First-principles data

According to RPBE//rev-vdW-DF2, dissociation of adsorbed C2H2 into 2 adsorbed CH on Rh(111) at an O precoverage of 11.9 nm⁻² (slab area 1.01 × 10⁻¹⁴ cm² per cell) (remark: the layer rearranges into a higher form than its reference, and a lower one may exist; the clean surface's value is doubtful) has an ETS(covered) − ETS(clean), both relative to the gas phase of 2.29 eV.
At the r²SCAN level, ZrO2:Gd (Pca2₁, 6.25% cation-site substitution, 1.56% of O sites vacant for charge balance) ((001) film, -1% biaxial strain, Zr30Gd2O63 SQS cell, homogeneous polarization switching with polar and spacer layers interchanged) (remark: the same calculation in r2SCAN+rVV10 missed its lab check; real films switch at far lower fields) shows a homogeneous-switching coercive field from the path's steepest slope, forward of 5.0 MV/cm and an intrinsic coercive field from the maximum slope of the switching path, backward of 5.0 MV/cm.
At the ωB97M-V without VV10//ωB97X-D3(BJ) level, gaseous norbornadiene (name: bicyclo[2.2.1]hepta-2,5-diene) shows a dipole moment of 0.06 D and a mean static electronic polarisability of 11.1 Å3.
According to HSEsol, a pair made of a vacancy on the lanthanum sublattice and a vacancy on the oxygen sublattice in rhombohedral perovskite LAO (most stable geometry for each charge state) (remark: rough, as the host's stress is far from linear; not checked against measurements) has a pressure coefficient of ε(0/-1) − EV of -1 meV/GPa and a d(EC − ET)/dp, 0/-1 level of -10 meV/GPa.
At the HSE06 level, the H-decorated W_In defect in the near-interface region of a-Al2O3 on bixbyite In2O3(001) (in the bixbyite In2O3 region, d = 6.6 Å from interface 1) (remark: one site in one model; the passivant doesn't stay bonded at the defect; this method missed its lab check) shows an isotropic W-183 hyperfine coupling constant of the atom with the largest spin density, charge state +3 of -114.3 MHz.
At the r2SCAN+rVV10 on rescaled r2SCAN geometries level, H bound to the Sc vacancy in cubic scandium trialuminide (Al3Sc) in Pm-3m, no. 221 (H coordination: 4 Al + 1 Sc) (remark: not checked against measurements) shows a binding energy Eb between the vacancy and the H interstitial (zero-point vibrations omitted, positive if binding is favourable) of 0.15 eV and a trapping energy of interstitial hydrogen at the vacancy (positive if trapping is favourable, including r2SCAN zero-point energy) of 0.20 eV.
At the optB88-vdW//rev-vdW-DF2 level, orthorhombic tricobalt carbide (Co3C) in Pnma, no. 62 (remark: not checked against measurements) shows an enthalpy of formation at 298 K (harmonic approximation) of 0.115 eV per atom.
According to PBEsol, rock-salt MgO ((001) film at +1% biaxial strain, space group I4/mmm, pseudocubic axes a ≤ b) (remark: the same calculation in r2SCAN+rVV10 missed its lab check; r2SCAN+rVV10 missed a lab check of how strain shifts anatase's soft mode) has an ω_soft (E ∥ a) of 360 cm^-1, a frequency of the soft mode polarized along b of 360 cm^-1, a soft TO mode frequency for E ∥ c of 414 cm^-1, a Δε_soft/ε_ion along a of 1, a fraction of the b-axis ionic permittivity due to the soft mode of 1 and a Δε_soft/ε_ion along c of 1.